First-principles data

Formula & Space group & Case & Method & Result \\
\hline
Cd2ZnTe3 & Cc & Fe on Zn's site & the study of a defect (r2SCAN+rVV10, against HSE06's band edges) & defect's formation energy in mid-gap, under the growth that favours it 0.42 eV; defect's formation energy in mid-gap on its cheapest site, under the growth that favours it 0.42 eV \\
Ba$_{6}$Ge$_{2}$O & No. 14 & interstitial Ag atom ($\mathrm{Ag_{i}}$) & the study of a defect (r2SCAN, against HSE06's band edges) & defect's formation energy in mid-gap, under the growth that favours it 1.04 eV; interstitial's formation energy in mid-gap, from its element 0.51 eV \\
AsS$_{2}$Sb$_{2}$ & No. 12 & interstitial O atom ($\mathrm{O_{i}}$) & the study of a defect (r2SCAN+rVV10, against HSE06's band edges) & defect's formation energy in mid-gap, under the growth that favours it 1.13 eV; interstitial's formation energy in mid-gap, from its element -1.25 eV \\
CaCu2S2 & P-3m1 & Cu vacancy & the study of a defect (r2SCAN, against HSE06's band edges) & defect's formation energy in mid-gap, under the growth that favours it -0.35 eV \\
CaMgP$_{2}$Sr & No. 36 & Na on the Ca site ($\mathrm{Na_{Ca}}$) & the study of a defect (r2SCAN+rVV10, against HSE06's band edges) & defect's formation energy in mid-gap, under the growth that favours it 0.26 eV \\
In4SbAs3 & P-43m & interstitial O & the study of a defect (r2SCAN+rVV10, against HSE06's band edges) & defect's formation energy in mid-gap, under the growth that favours it 1.89 eV; interstitial's formation energy in mid-gap, from its element -1.03 eV \\
C$_{20}$F$_{28}$MgN$_{2}$ & No. 2 & Li on the Mg site ($\mathrm{Li_{Mg}}$) & the study of a defect (r2SCAN+rVV10, against HSE06's band edges) & defect's formation energy in mid-gap, under the growth that favours it -1.86 eV \\
As$_{4}$CdIn$_{2}$Si & No. 121 & Li on the Cd site ($\mathrm{Li_{Cd}}$) & the study of a defect (r2SCAN+rVV10, against HSE06's band edges) & defect's formation energy in mid-gap, under the growth that favours it 0.41 eV \\
zinc-blende GaN & No. 216 & interstitial S atom ($\mathrm{S_{i}}$) & the study of a defect (r2SCAN, against HSE06's band edges) & defect's formation energy in mid-gap, under the growth that favours it 7.82 eV; interstitial's formation energy in mid-gap, from its element 6.53 eV \\
ordered MgTe$_{0.5}$Se$_{0.5}$ & No. 160 & Ag on the Mg site ($\mathrm{Ag_{Mg}}$) & the study of a defect (r2SCAN+rVV10, against HSE06's band edges, with one trapped carrier's self-interaction removed) & defect's formation energy in mid-gap, under the growth that favours it 0.66 eV \\
realgar (As4S4) & P21/c & interstitial Al & the study of a defect (r2SCAN+rVV10, against HSE06's band edges) & defect's formation energy in mid-gap, under the growth that favours it 3.19 eV; interstitial's formation energy in mid-gap, from its element 0.53 eV \\
AgAlHg$_{2}$Se$_{4}$ & No. 121 & interstitial Ni atom ($\mathrm{Ni_{i}}$) & the study of a defect (r2SCAN+rVV10, against HSE06's band edges) & defect's formation energy in mid-gap, under the growth that favours it 0.89 eV; interstitial's formation energy in mid-gap, from its element 0.59 eV \\
AlAsGaP & No. 160 & Au on the Al site ($\mathrm{Au_{Al}}$) & the study of a defect (r2SCAN, against HSE06's band edges) & defect's formation energy in mid-gap, under the growth that favours it 1.53 eV \\
Al$_{6}$O$_{11}$Sr$_{2}$ & No. 58 & interstitial Mg atom ($\mathrm{Mg_{i}}$) & the study of a defect (r2SCAN, against HSE06's band edges) & defect's formation energy in mid-gap, under the growth that favours it -0.01 eV; interstitial's formation energy in mid-gap, from its element -0.48 eV \\
S$_{3}$Tm$_{2}$ & No. 11 & Ba on the Tm site ($\mathrm{Ba_{Tm}}$) & the study of a defect (r2SCAN, against HSE06's band edges, with one trapped carrier's self-interaction removed) & defect's formation energy in mid-gap, under the growth that favours it 1.15 eV \\
ordered Ga$_{0.875}$Al$_{0.125}$As & No. 216 & Zn on the Al site ($\mathrm{Zn_{Al}}$) & the study of a defect (r2SCAN, against HSE06's band edges) & defect's formation energy in mid-gap, under the growth that favours it -0.15 eV; defect's formation energy in mid-gap on its cheapest site, under the growth that favours it -0.15 eV \\